formula  symmetry  method  largest spin moment on one atom [μB]
GdLaO3  P63/mmc  GGA-PBEsol  6.771